Computed values

hexagonal YCo4Cu (space group P-6m2, #187) | r2SCAN | formation energy -0.04 eV atom⁻¹